FeRh3 (space group P63/mmc) (on the lattice of NbRh3) was studied in PBEsol, where its density of states within about 0.2 eV of the Fermi energy equals 1.445 states/eV per atom, its spin polarization around the Fermi energy equals 34.53 % and its maximum local spin moment equals 3.050 μ_B.